DFT results

* the 180° domain wall on (11-20) in R3c LiTaO3, the Y wall, at -1% biaxial strain across the polar axis: DFT-PBEsol wall thickness 2ξ for a tanh profile 2.8 Å
* tetragonal KNbO3 with a 180° domain wall parallel to (110), biaxially strained by -2% in the plane perpendicular to the polarization: DFT-r2SCAN (remark: the same calculation in r2SCAN+rVV10 missed its lab check) wall thickness 2ξ for a tanh profile 2.9 Å
* tetragonal BaTiO3 with a 180° domain wall parallel to (100), biaxially strained by -3% in the plane perpendicular to the polarization: DFT-PBEsol (remark: the same calculation in r2SCAN+rVV10 missed its lab check) wall thickness 2ξ for a tanh profile 2.2 Å